DFT results

1. Sm(IO3)3 (P2_1/c), F substitutional on O, site 4e at 0.36 0.66 0.05: HSE06 (remark: 4f levels left out) E(+/0) - E_VBM 2.44 eV, donor ionization energy (+/0) 2.55 eV, acceptor ionization energy (0/−) 2.91 eV, E_CBM - E(0/−) 2.08 eV